Calculated properties

YPt₂B₂ (space group C2/c, no. 15)
functional: DFT (r2SCAN)
imaginary part of the interband dielectric function at 3 eV: 10
imaginary part of the interband dielectric function at 5 eV: 8.2

Ca₂RuPdSn₄ (space group Amm2, no. 38)
functional: DFT (r2SCAN)
imaginary part of the interband dielectric function at 3 eV: 13
imaginary part of the interband dielectric function at 5 eV: 8.3

La₂GaAl₇ (space group P-4m2, no. 115)
functional: DFT (r2SCAN)
imaginary part of the interband dielectric function at 0.5 eV: 60
imaginary part of the interband dielectric function at 0.75 eV: 57
imaginary part of the interband dielectric function at 1 eV: 55
imaginary part of the interband dielectric function at 1.25 eV: 38
imaginary part of the interband dielectric function at 1.5 eV: 30
imaginary part of the interband dielectric function at 2 eV: 26

Ca2Au15Sn2 (space group R-3m)
functional: DFT (r2SCAN)
imaginary part of the interband dielectric function at 3 eV: 9.0
imaginary part of the interband dielectric function at 5 eV: 5.0

V₅GaB₂ (space group I4/mcm, no. 140)
functional: DFT (r2SCAN)
imaginary part of the interband dielectric function at 3 eV: 19
imaginary part of the interband dielectric function at 5 eV: 10

YAcCo4B4 (space group P4/mmm)
functional: DFT (r2SCAN)
imaginary part of the interband dielectric function at 0.5 eV: 59
imaginary part of the interband dielectric function at 0.75 eV: 35
imaginary part of the interband dielectric function at 1 eV: 30
imaginary part of the interband dielectric function at 1.25 eV: 24
imaginary part of the interband dielectric function at 1.5 eV: 23
imaginary part of the interband dielectric function at 2 eV: 16

Sr₃Au₉Ga₂ (space group Immm, no. 71)
functional: DFT (r2SCAN)
imaginary part of the interband dielectric function at 0.5 eV: 74
imaginary part of the interband dielectric function at 0.75 eV: 56
imaginary part of the interband dielectric function at 1 eV: 45
imaginary part of the interband dielectric function at 1.25 eV: 31
imaginary part of the interband dielectric function at 1.5 eV: 22
imaginary part of the interband dielectric function at 2 eV: 14

ScTi₂SnN (space group P4/mmm, no. 123)
functional: DFT (r2SCAN)
imaginary part of the interband dielectric function at 0.5 eV: 67
imaginary part of the interband dielectric function at 0.75 eV: 39
imaginary part of the interband dielectric function at 1 eV: 29
imaginary part of the interband dielectric function at 1.25 eV: 23
imaginary part of the interband dielectric function at 1.5 eV: 20
imaginary part of the interband dielectric function at 2 eV: 19

YAuSi₂ (space group P2₁/m, no. 11)
functional: DFT (r2SCAN)
imaginary part of the interband dielectric function at 3 eV: 17
imaginary part of the interband dielectric function at 5 eV: 8.4

Nb₃S (space group I-42m, no. 121)
functional: DFT (r2SCAN)
imaginary part of the interband dielectric function at 3 eV: 22
imaginary part of the interband dielectric function at 5 eV: 11

Sr₂Au₂Al (space group C2/m, no. 12)
functional: DFT (r2SCAN)
imaginary part of the interband dielectric function at 3 eV: 5.8
imaginary part of the interband dielectric function at 5 eV: 4.5

ZrPtAl5 (space group P4/mmm)
functional: DFT (r2SCAN)
imaginary part of the interband dielectric function at 3 eV: 15
imaginary part of the interband dielectric function at 5 eV: 11